Calculated properties

formula	space group	functional	remark	result
Ca2Pd2Sn3Ge	Cm	PET-MAD-S 1.6 (machine-learned potential)	-	transverse sound velocity v_t of the polycrystalline aggregate 2.011 km s⁻¹; θ_D from elastic constants 238.7 K
ZrPt2S6	C2/m	rVV10	without LO-TO splitting	maximum zone-center phonon frequency (no LO-TO splitting) 327 cm-1